Task: estimate the MACE-MPA-0 (machine-learned potential) result for AlIn2Cu3O6 in C2/m.
Answer: lowest ω_opt(Γ) (< 0 if imaginary) 76.09 cm-1

Task: estimate the PBEsol result for neutral Pt_i in Ga7Pt3 in Im-3m (in the platinum-rich limit, using a cell of 40 atoms).
Answer: defect formation energy 0.53 eV